Calculated properties

When the band of the C-H stretch of CH3 bonded to N (the highest in wavenumber of 7 such; 2 modes per cell) at the reacting site after the step Ta(NMe2)5 → Ta(NMe2)4* + NMe2* on bare ruthenium (0001) substrate (slab model with a cell area of 1.0 nm²) is calculated with rev-vdW-DF2 (remark: such values missed their lab check in r2SCAN+rVV10; the product may have lower forms), the harmonic wavenumber (intensity-weighted mean) is 3096 cm-1.